## gas-phase dissociation Ti(OiPr)2 → Ti(OiPr) + OiPr
PBE0-D3(BJ)//ωB97X-D3(BJ) results
remark: not checked against measurements; a ground state's spin is unsure
dissociation energy at 0 K: 4.85 eV

## gas-phase dissociation Re(OMe) → Re + OCH3
r2SCAN-D4//ωB97X-D3(BJ) results
remark: not checked against measurements
dissociation energy at 0 K: 2.98 eV